DFT results

Crystal, Symmetry, Method, Formation energy per atom [eV per atom]
GaAlCr2O6, #146, r²SCAN+U, -2.56
(NH4)4(CO3)(HCO3)2·H2O, Fmm2, r²SCAN+rVV10, -0.92
CaY3, #123, r2SCAN, 0.11
K4La3PuS8, #166, r²SCAN+rVV10, -2.14